First-principles data

ordered Sc₀.₁₂₅Al₀.₈₇₅N [Cm], Ru substituting for Al, an ordered alloy, on the 2a site with 4 N neighbours at a mean 1.91 Å by hybrid DFT (HSE06) (remark: a charge may not be stable) => lowest stable charge -3 e
2H-S₂W [P6₃/mmc], Fe in an interstitial position by hybrid DFT (HSE06) (remark: a lower state may be missing; this method missed its lab check) => lowest stable charge 0.00 e
2H-MoS2 [P63/mmc], interstitial W by hybrid DFT (HSE06) (remark: a lower state may be missing; a charge may not be stable; this method missed its lab check) => lowest stable charge -2 e
ordered Hf₀.₅Zr₀.₅O₂ [Cmmm], Ta in an interstitial position by r2SCAN with HSE06 band edges (remark: a lower state may be missing; the carriers may be the host's own; a charge may not be stable; a further charge may be stable) => lowest stable charge -3 e
wurtzite BeO, Ni substituting for Be by r2SCAN with HSE06 band edges (remark: this method missed its lab check) => lowest stable charge -2 e
1T-HfS2 [P-3m1], interstitial As by r2SCAN+rVV10 with HSE06 band edges (remark: a lower state may be missing; a further charge may be stable) => lowest stable charge -1 e
TeZn, Sn substituting for Zn by DD-RSH-CAM (remark: a charge may not be stable; a further charge may be stable) => lowest stable charge -2 e